According to SevenNet-l3i5 (machine-learned potential), C49 TiSi2 (space group Cmcm) has an E_form of -0.58 eV/atom. In the lab, TiSi2 (Fddd) shows a formation enthalpy of -42.9 kcal/mol (298 K).

At the PET-OMat-S (machine-learned potential) level, SnCdI3Br (space group Cm) (remark: doubtful: it includes the strain energy of another functional's geometry) shows an E_form of -0.74 eV/atom.

According to MACE-MPA-0 (machine-learned potential), a freestanding sheet of TiMgO3 (remark: doubtful) has an E_form of -2.81 eV/atom.

According to r²SCAN+D3(BJ), 4Hb-TaSe2 has an E_form of -0.92 eV/atom.

At the DFT (r2SCAN) level, SnSi3GeC3 (space group Cm) shows an E_form of 0.33 eV/atom.

At the DFT-PBE level, CoLiAs (space group P4/nmm) shows an E_form of -0.49 eV/atom.

At the AM05 level, Sc2O3 (space group R-3c) shows an E_form of -3.60 eV/atom. As measured, Sc2O3 (Ia-3) has a formation enthalpy of -1908.7 kJ/mol, or -3.9565 eV/atom (298 K).

According to DFT-PBE, NbSe2 (space group P63/mmc) (remark: doubtful: it includes the strain energy of another functional's geometry) has an E_form of -0.83 eV/atom.

According to r²SCAN+D3(BJ), W3NbSe8 (space group Pmm2) has an E_form of -0.70 eV/atom.

At the optB88-vdW level, GeSb2Te4 (space group R3m) shows an E_form of -0.12 eV/atom. When GeSb2Te4 (layered tetradymite-like, R-3m) is measured, the formation enthalpy is -79.14 kJ/mol (298 K, silver-saturated, extrapolated from 455-505 K, EMF of galvanic cells).

According to SCAN, Sn3Ge2Si4C3 (space group Cm) (remark: doubtful: it includes the strain energy of another functional's geometry) has an E_form of 0.49 eV/atom.

According to MACE-MPA-0 (machine-learned potential), GaAl2BNP3 (space group Amm2) has an E_form of -0.44 eV/atom.